First-principles data

BaRhBiO6 in P312
functional: HSE
magnetic moment per atom: 0.22 Bohr magnetons per atom